Computed values

Task: estimate the r2SCAN-D4/SMD//B3LYP-D4 result for hydrolysis of the Cd–S bond in the CdS cluster model Cd(OH)(H2O)2-SH by H2O in aqueous solution (3 further explicit waters, in pure water, hydrolysis) (remark: this method missed its lab check; the change with temperature is unreliable; the metal has fewer neighbors than in many solids, so may react far more easily than its film; the metal may hold too few waters; ωB97M-V's barriers on metals are below measured ones).
Answer: log10 of the per-bond transition state theory rate in s⁻¹ at 80 °C in pure H2O 3.7 and log10 of the per-bond transition state theory rate in s⁻¹ at 160 °C in pure H2O 4.1

Task: estimate the HSE06 on r2SCAN+rVV10 geometries result for planar-constrained hexagonal h-AlN with 8.33% of the cations replaced by Zn and 8.33% by Ti (clamped to the wurtzite phase's (0001) plane at 0% biaxial strain, one quasi-random Al40Zn4Ti4N48 cell) (remark: this method missed its lab check).
Answer: calculated bandgap energy (counting any defect levels) 2.33 eV

Q: What does ωB97X-D3(BJ) give for the product complex of the gas-phase protolysis MoCl4F + HF → MoCl3F2 + HCl (doublet)?
A: The H-Cl internuclear distance for the bond formed in going from reactants to products is 1.29 Å and the bond order (Mayer) of the H–Cl bond formed on going from reactants to products is 0.93.

Q: What does ωB97X-D3(BJ) give for the protonolysis reaction Mo(NH2)F5(g) + NH3(g) → Mo(NH2)2F4(g) + HF(g)?
A: The singlet TS entropy relative to isolated reactants (T = 298 K, p = 1 bar) is -166.6 J/(mol K) and the ΔZPE‡ (singlet, relative to separated reactants) is 6.2 kJ/mol.

Task: estimate the rev-vdW-DF2 result for gaseous Bi2Br6 in the saturated vapor over solid BiBr3 (layered structure, space group C2/m, 2 formula units per primitive cell) (remark: this method missed its lab check on differences between like compounds; melting and decomposition are ignored; this functional's sublimation energies depend on the pseudopotentials).
Answer: molar fraction at a saturation vapour pressure of 1 Torr 1.3e-05

Q: What does ωB97X-D3(BJ) give for the protolysis WOF4 + CH3CH(CH3)OH → WO(CH3CH(CH3)O)F3 + HF (gas phase)?
A: The singlet TS entropy relative to isolated reactants (T = 298 K, p = 1 bar) is -177.2 J/(mol K) and the ΔZPE‡ (singlet, relative to separated reactants) is -4.9 kJ/mol.

Q: What does harmonic transition-state theory on RPBE//rev-vdW-DF2 give for RhCl3* dissociation to RhCl2* + Cl* on the Al/Rh termination of RhAl(110), Cl-precovered at 5.9 nm⁻² (1.01 nm² cell) (remark: the saddle has no imaginary mode on a rigid slab; any barrier to entering the layer is left out; may be too fast, as any rise to the separated fragments isn't counted)?
A: The log₁₀ of the reaction probability per gas-surface collision at 300 °C, without blocking by the layer is 0.0.

Task: estimate the rev-vdW-DF2 result for HCHO* dissociation to HCO* + H* on the (110) face of Al-terminated D0₂₃ (ZrAl3-type) ZrAl3 (remark: this method missed its lab check).
Answer: energy barrier for the surface reaction from the adsorbed initial state 1.07 eV and TS energy vs. gas-phase reactant -0.77 eV

Task: estimate the HSE06+D3(BJ) result for interstitial O near the interface of amorphous HfO2 on monolayer WS2 (0.1 Å into the monolayer WS2 from interface 1, bonded to 1 S at charge 0, bonded to 1 H + 1 Hf at charge -2) (remark: one site in one model).
Answer: total spin magnetization in charge state 0 0.00 Bohr magnetons, shortest bond length of the O atom, to S, charge state 0 1.499 Å and IAO partial charge on O (charge state 0) -0.89 e

Task: estimate the HSE06 on r2SCAN geometries result for an O atom (bonded to 2 Ga and 1 Zn; to 1 In, 2 Ga and 1 Zn without the defect; 2.51 Å from the defect) at an O vacancy with one H 2.5 Å away (charge -1; as H on metal; the missing O was bonded to 1 In and 2 Zn; the metals nearest to the vacant site are Zn at 1.2 Å, In at 1.9 Å, Zn at 2.8 Å, Ga at 3.1 Å and Ga at 3.4 Å) in low-density amorphous structure of InGaZnO4 at 5.24 grams per cubic centimetre (remark: such values missed their lab check; a learned potential made the glass; metals trap two of the electrons, and in HSE06 such forms are almost never as stable as charge +1).
Answer: nuclear quadrupole coupling constant C_Q of ¹⁷O 4.10 MHz

Task: estimate the RPBE result for Ag substituting for Al at the (112)[1-10] symmetric tilt grain boundary in θ-CuAl2 (one solute atom per 0.83 nm²) (remark: not checked against measurements).
Answer: E_seg at the most stable segregation site, relative to a substitutional site in bulk CuAl2 (negative if bound) -0.54 eV

Task: estimate the binary-encounter-Bethe (BEB) theory on Hartree-Fock orbitals with an ωB97M-V threshold result for gaseous Te(tBu) (name: (tert-butyl)tellurium) (remark: this method missed its lab check).
Answer: maximum total ionisation cross section by electron impact 15.9 Å²